Simulation summary

[PET-MAD-S 1.6 (machine-learned potential)] ordered Na0.5Li0.5Ta0.75Nb0.25Te2 in Cm: aggregate shear-wave velocity VS = 2.085 km s⁻¹, Debye temperature from elastic wave velocities = 238.1 K
[PBEsol] Sc2Al3Si2 in C2/m: aggregate shear-wave velocity VS = 4.853 km s⁻¹, Debye temperature from elastic wave velocities = 624.1 K
[SevenNet-0 (machine-learned potential)] Fe4SeS5 in C2 (remark: doubtful: it relaxed to a cell whose proportions differ from the given one's by over 8%): aggregate shear-wave velocity VS = 2.792 km s⁻¹, Debye temperature from elastic wave velocities = 381.5 K
[SevenNet-0 (machine-learned potential)] Y4Sc3GaC4O4 in Pm: aggregate shear-wave velocity VS = 3.490 km s⁻¹, Debye temperature from elastic wave velocities = 468.1 K
[PET-OMat-S (machine-learned potential)] ordered Zn0.5Mg0.25Cd0.25S0.75Se0.25 in Pm: aggregate shear-wave velocity VS = 2.438 km s⁻¹, Debye temperature from elastic wave velocities = 285.1 K
[MACE-MPA-0 (machine-learned potential)] YSc5Ga2O2 in Amm2: aggregate shear-wave velocity VS = 3.537 km s⁻¹, Debye temperature from elastic wave velocities = 449.0 K
[PBEsol] Zr2SeS in Pc: aggregate shear-wave velocity VS = 3.652 km s⁻¹, Debye temperature from elastic wave velocities = 456.7 K
[MACE-MPA-0 (machine-learned potential)] Rb4CuAu3O8 in Cm: aggregate shear-wave velocity VS = 1.622 km s⁻¹, Debye temperature from elastic wave velocities = 191.4 K
[SevenNet-l3i5 (machine-learned potential)] Ni10SiGe in P-1: aggregate shear-wave velocity VS = 2.671 km s⁻¹, Debye temperature from elastic wave velocities = 402.9 K
[EAM (force field)] TiAlMo12 in P2/m: aggregate shear-wave velocity VS = 3.333 km s⁻¹, Debye temperature from elastic wave velocities = 440.3 K
[PET-MAD-S 1.6 (machine-learned potential)] Si6Ge5C in P31m: aggregate shear-wave velocity VS = 3.965 km s⁻¹, Debye temperature from elastic wave velocities = 489.9 K
[PET-OMat-S (machine-learned potential)] La2CeSn3Bi6 in C2/m: aggregate shear-wave velocity VS = 1.394 km s⁻¹, Debye temperature from elastic wave velocities = 150.2 K
[SevenNet-l3i5 (machine-learned potential)] Pt8CoAuZn6 in Cmmm: aggregate shear-wave velocity VS = 1.708 km s⁻¹, Debye temperature from elastic wave velocities = 234.0 K
[PBEsol] ordered BaGeAs0.5P1.5 in C2: aggregate shear-wave velocity VS = 2.148 km s⁻¹, Debye temperature from elastic wave velocities = 241.7 K
[PBEsol] ScCuSSe in C2/m: aggregate shear-wave velocity VS = 2.669 km s⁻¹, Debye temperature from elastic wave velocities = 333.1 K
[PBEsol] ordered Cd0.75Zn0.25Te0.75Se0.25 in Cm: aggregate shear-wave velocity VS = 1.698 km s⁻¹, Debye temperature from elastic wave velocities = 181.2 K
[PBEsol] Pb3SSeTe in P2_1/m: aggregate shear-wave velocity VS = 1.417 km s⁻¹, Debye temperature from elastic wave velocities = 145.0 K
[MACE-MPA-0 (machine-learned potential)] Fe6AlGa2B6 in C2/m: aggregate shear-wave velocity VS = 4.118 km s⁻¹, Debye temperature from elastic wave velocities = 657.0 K
[PBEsol] Pd4Pt2Ge3 in Amm2: aggregate shear-wave velocity VS = 1.964 km s⁻¹, Debye temperature from elastic wave velocities = 268.0 K
[MACE-MPA-0 (machine-learned potential)] MgCd3Zn2Te3Se3 in Cm: aggregate shear-wave velocity VS = 1.782 km s⁻¹, Debye temperature from elastic wave velocities = 189.9 K
[r2SCAN] LaPt2Ni3 in P6/mmm: aggregate shear-wave velocity VS = 2.303 km s⁻¹, Debye temperature from elastic wave velocities = 303.6 K
[PET-OMAD-S (machine-learned potential)] HfTiZr6Pd4 in I4mm: aggregate shear-wave velocity VS = 1.973 km s⁻¹, Debye temperature from elastic wave velocities = 248.7 K
[PBEsol] BaHBrCl in Pm: aggregate shear-wave velocity VS = 1.568 km s⁻¹, Debye temperature from elastic wave velocities = 177.7 K
[PET-OMAD-S (machine-learned potential)] BeZn2Hg2Te5 in Pm: aggregate shear-wave velocity VS = 1.637 km s⁻¹, Debye temperature from elastic wave velocities = 177.3 K